At the DFT-r2SCAN level, Ru impurity at the Σ9 (221)[11̄0] symmetric tilt grain boundary in body-centered cubic Mo (one Mo atom replaced by solute per 0.89 nm² of GB, 0.8 Å from the boundary plane) (remark: this method missed its lab check) shows an energy change on moving the solute from a substitutional site in bulk Mo to the segregation site of -1.26 eV.